First-principles data

* c-BN, pair made of B-site Si and a N vacancy, charge 0, spin 1, about C3v symmetry, nucleus: N with 4 B at 1.54 to 1.57 Å, 2.8 Å from the atom with the most spin, mean of 6 alike: HSE06 isotropic part of the nitrogen-14 hyperfine tensor 5.71 MHz, ¹⁴N anisotropic hyperfine constant b (A∥ = a + 2b) 1.20 MHz, Voronoi atomic spin population ρ 0.041 electrons, site-projected net spin of s character (PAW sphere) 0.004 electrons, N_p↑ − N_p↓ in the atom's PAW sphere 0.024 electrons
* wurtzite AlN (P63mc), B on Al's site next to Mg on Al's site, charge +1, spin 1, about Cs symmetry, nucleus: N with 3 Al at 1.89 to 1.92 Å, with the most spin: PBEsol on HSE06 geometries isotropic part of the nitrogen-14 hyperfine tensor 9.34 MHz, ¹⁴N anisotropic hyperfine constant b (A∥ = a + 2b) 15.7 MHz, quadrupolar coupling constant C_Q for nitrogen-14 4.86 MHz, Voronoi atomic spin population ρ 0.694 electrons
* wurtzite GaN (P63mc), pair made of Ga-site B and Ga-site Cd, charge 0, spin 1/2, about C1 symmetry, nucleus: N with 1 B at 1.65 Å and 3 Ga at 2.00 to 2.01 Å, 2.51 Å from the atom with the most spin: HSE06 isotropic part of the nitrogen-14 hyperfine tensor 13.0 MHz, ¹⁴N anisotropic hyperfine constant b (A∥ = a + 2b) 4.56 MHz, quadrupolar coupling constant C_Q for nitrogen-14 1.01 MHz, EFG asymmetry parameter η 0.36, Voronoi atomic spin population ρ 0.085 electrons, site-projected net spin of s character (PAW sphere) 0.006 electrons
* beta-Si3N4 (P63/m), Hf on Si's site next to Si on N's site, charge 0, spin 1/2, on the N site with 3 Si at a mean 1.74 Å, about C1 symmetry, nucleus: N with 4 Si at 1.80 to 2.03 Å, 2.03 Å from the atom with the most spin: PBEsol on HSE06 geometries isotropic part of the nitrogen-14 hyperfine tensor 2.54 MHz, ¹⁴N anisotropic hyperfine constant b (A∥ = a + 2b) 2.27 MHz, quadrupolar coupling constant C_Q for nitrogen-14 -1.17 MHz, Voronoi atomic spin population ρ 0.041 electrons
* baddeleyite-type HfO2, pair made of O-site N and Hf-site Ta, charge -1, spin 1/2, on the O site with 4 Hf at a mean 2.20 Å, about C1 symmetry, nucleus: N with 3 Hf at 2.11 to 2.16 Å and 1 Ta at 2.12 Å, part of the defect, 2.12 Å from the atom with the most spin: DD-PBE0 on HSE06 geometries isotropic part of the nitrogen-14 hyperfine tensor -1.95 MHz, ¹⁴N anisotropic hyperfine constant b (A∥ = a + 2b) 1.28 MHz, quadrupolar coupling constant C_Q for nitrogen-14 -0.72 MHz, Voronoi atomic spin population ρ 0.028 electrons
* sinoite (Si2N2O), pair made of N-site C and Si-site P, charge +1, spin 1/2, about C1 symmetry, nucleus: N with 3 Si at 1.71 to 1.74 Å, 2.84 Å from the atom with the most spin: r2SCAN on HSE06 geometries (remark: in a test radical the isotropic part was over 25% off the all-electron value) isotropic part of the nitrogen-14 hyperfine tensor 6.46 MHz, ¹⁴N anisotropic hyperfine constant b (A∥ = a + 2b) 2.00 MHz